Calculated properties

## LaPdCo4 (Cmmm, no. 65)
DFT (r2SCAN) results
remark: without LO-TO splitting
highest Γ-point phonon frequency: 301 cm-1

## BaMgIn3 (I-4m2, no. 119), (001)-plane biaxial strain: -1%
r2SCAN-L results
mean density of states in a window of roughly ±0.2 eV centred on EF: 0.312 states/eV per atom
average in-plane stress (σxx + σyy)/2 (tensile > 0): -0.775 GPa

## TiAuZn2 (Fm-3m, no. 225)
DFT (r2SCAN) results
e-ph coupling constant: 0.651
electronic mean free path ℓ at 300 K: 2.780 nm

## InBiO2 (P63/mmc), -1.2% biaxial strain in the (11-20) plane
DFT (PBEsol) results
lowest ω_opt(Γ) (< 0 if imaginary): 31.61 cm-1

## SrCaAg2 (P4/mmm, no. 123)
PET-OMAD-S (machine-learned potential) results
Hill shear modulus: 17.86 GPa
VRH-averaged elastic modulus E: 45.75 GPa
C11: 54.03 GPa
C12: 23.80 GPa
C13: 25.01 GPa
C33: 57.50 GPa

## Mg3BN3 (P4/mmm, no. 123), biaxially strained by +3% in the (001) plane, cell otherwise fixed
PET-OMat-S (machine-learned potential) results
E_strained − E_unstrained: 15.37 meV/atom
average in-plane stress (σxx + σyy)/2 (tensile > 0): 6.963 GPa

## GeTiO4 (Pmc2_1, no. 26)
DFT (r2SCAN) results
avg. NN distance rNN: 1.809 angstrom
lattice parameter a: 3.656 angstrom
lattice constant b: 8.520 angstrom
average of the 5 shortest interatomic distances from the Ge site: 1.842 angstrom

## Mg2STe (P3m1, no. 156)
DFT (PBEsol) results
atomic volume: 28 A^3/atom

## MnPt2Ni9 (P-3m1, no. 164)
SOGGA11 results
mean density of states in a window of roughly ±0.4 eV centred on EF: 1.485 states/eV per atom
spin polarization near the Fermi level: -41.58 %
largest local spin magnetic moment μ_spin: 3.531 μ_B
MnNi3–PtNi3 mixing energy (Pm-3m endmembers as reference): -1.513 meV/atom

## PdPt5Ag2 (Immm)
DFT (r2SCAN) results
atomic volume: 16 A^3/atom

## ε-InSe (P-6m2), +0.8% uniaxial strain along [0001]
DFT-LDA results
atomic volume: 28 A^3/atom

## MgTe (P4_2/mnm, no. 136), at a pressure of 4 GPa
PBEsol+D3(BJ) results
calculated E_gap: 0.5 eV
experiment: MgTe (phase not stated) at ambient pressure: band gap 3.49 eV

## Rb4KAgTe2H2 (I4/mmm)
DFT (r2SCAN) results
enthalpy of formation: -0.7 eV per atom

## Nb2V3Ni (R-3m, no. 166)
DFT (r2SCAN) results
atomic volume: 14 A^3/atom

## PtFe2Ni (R-3m, no. 166)
MACE-MPA-0 (machine-learned potential) results
bulk modulus B0: 192 GPa

## CrRh4 (I4/m), +0.5% uniaxial strain along [100]
rev-vdW-DF2 results
mean density of states in a window of roughly ±0.2 eV centred on EF: 1.136 states/eV per atom
spin polarization near the Fermi level: 17.40 %
largest local spin magnetic moment μ_spin: 1.915 μ_B

## Sr4Ir2Pt2CN3 (Fmmm, no. 69)
MACE-MPA-0 (machine-learned potential) results
Hill shear modulus: 34.33 GPa
VRH-averaged elastic modulus E: 90.57 GPa
ω_max(Γ) of the simulation cell: 865.8 cm-1
isotropic Poisson ratio (VRH): 0.319
polycrystalline P-wave velocity: 3.927 km s⁻¹
transverse elastic wave velocity in the polycrystal: 2.024 km s⁻¹

## BaSrTe2 (P4/mmm, no. 123), at a pressure of 1 GPa
DFT (PBEsol) results
εs: 12

## In2AlGa3P6 (P1, no. 1)
PBE0 results
calculated E_gap: 3.0 eV

## Ba3La (Pmm2)
mBEEF results
calculated E_gap: 0.0 eV

## BaCa2LaIr (P4/mmm, no. 123), at the lattice parameters of BaCa2LaNi
DFT (PBEsol) results
(ρλ)_c: 26.80 10⁻¹⁶ Ω m²

## YGe3 (Cmcm, no. 63), uniaxial strain ∥ [010]: +2%
CHGNet 0.3.0 (machine-learned potential) results
atomic volume: 21 A^3/atom

## rhombohedral Bi2Te3 (R-3m, no. 166), at a pressure of 6 GPa
r2SCAN+D3(BJ) results
dilatation ΔV/V: -11.97 %

## MgZn5S5Se (P3m1)
DFT (PBEsol) results
bulk modulus B0: 72 GPa

## RbCsMgBrCl3 (I4mm, no. 107), (001)-plane biaxial strain: +2%
hybrid DFT (HSE06) results
remark: without LO-TO splitting
highest Γ-point phonon frequency: 277 cm-1

## GaSiCN (P3m1), on the lattice of AlSiCN
DFT (PBEsol) results
calculated direct band gap: 3.129 eV

## Ga2At3 (I4_1/amd, no. 141)
DFT-LDA results
lowest ω_opt(Γ) (< 0 if imaginary): -36.95 cm-1

## K2PtTe2 (Cmc2_1, no. 36)
DFT (PBEsol) results
lowest ω_opt(Γ) (< 0 if imaginary): 12.24 cm-1
average high-frequency dielectric constant: 7.076
long-wavelength refractive index n∞ averaged over polarisation directions: 2.660

## Nb2ReZn (P4/mmm, no. 123)
BLYP results
lowest ω_opt(Γ) (< 0 if imaginary): 111.2 cm-1

## HfIrGe2 (P4/nmm, no. 129)
PET-OMat-S (machine-learned potential) results
remark: without LO-TO splitting
highest Γ-point phonon frequency: 222 cm-1

## Pb4Se3Te (C2/m, no. 12)
r2SCAN+rVV10+SOC results
remark: doubtful: the gap is so narrow that the bands may be crossed or inverted
calculated E_gap: 0.1 eV

## RuN2 (Pnnm)
HSEsol results
mean density of states in a window of roughly ±0.2 eV centred on EF: 0.214 states/eV per atom